Computed values

HISS predicts that V_O + F near the interface of a-HfO2 on a-In2O3 (1.0 Å into the amorphous HfO2 from interface 1) (remark: one site in one model; shallow levels aren't counted) has a stable charge across the gap of amorphous In2O3 of 1 e.